Calculated properties

Formula	Case	Functional	Remark	Indium-115 quadrupolar coupling C_Q [MHz]	Electric field gradient asymmetry parameter
non-crystalline InGaZnO4 formed by cooling at 3 kelvin per picosecond	In atom (bonded to 6 O at 2.09 to 2.31 Å), defect-free quenched configuration #2	r²SCAN	such values missed their lab check, which had only other elements; a learned potential made the glass	-183	0.58